Simulation summary

BiSb₃Se₆, two-dimensional crystal by r2SCAN+rVV10 => E_vac − E_CBM 4.99 eV